crystal, system, theory, remark, "reaction energy of filling the O vacancy (negative if favourable) (from ½N2, charge 0 when empty and -1 when filled, Fermi level at the conduction band minimum) [eV]", "reaction energy of filling the O vacancy (negative if favourable) (from ½N2, charge +2 when empty and -1 when filled, Fermi level at the conduction band minimum) [eV]"
"nitrogen-on-oxygen substitutional defect in InGaZnO4 (amorphous, low density, 4.75 g/cm³)", "original O-site coordination: 1 Ga + 2 In at 1.82, 2.06 and 2.11 Å, respectively", HISS, "a learned potential made the glass; not checked against measurements, and a related check on crystals missed; one site in one model", 0.47, -0.36